First-principles data

amorphous InGaZnO4, In atom (with a share of the trapped electrons; neighbours O at 2.15, 2.29, 2.32 and 2.40 Å; nearest metal Zn at 2.73 Å; 2.06 Å from the defect) at an O vacancy (charge 0; the missing O was bonded to 2 In, 1 Ga and 1 Zn; nearest metals In at 2.1 Å, Zn at 2.2 Å, In at 2.3 Å, Ga at 2.4 Å and Zn at 3.3 Å) / HSE06 on r2SCAN geometries (remark: such values missed their lab check, which had only other elements; a learned potential made the glass) / ¹¹⁵In C_Q -298 MHz / electric-field-gradient (EFG) asymmetry η 0.29